DFT results

hexagonal MgCoMn<sub>3</sub>O<sub>8</sub> [P6<sub>3</sub>mc, no. 186] was studied in r2SCAN meta-GGA (remark: not the ground state), where its compression modulus equals 168 GPa.
Within r2SCAN meta-GGA, IrPd2Zn [I4/mmm] is found to have a DOS within ~0.2 eV of E<sub>F</sub> of 1.111 states/eV per atom, a mean Fermi speed of 2.232 10⁵ m/s, an intraband plasma frequency ω<sub>p</sub> (isotropic average) of 3.939 eV, an intraband plasma frequency ω<sub>p</sub> (E ∥ ab) of 4.424 eV, a Drude ħω_p (c-axis component) of 2.720 eV and a direction-averaged ρλ of 9.816 10⁻¹⁶ Ω m².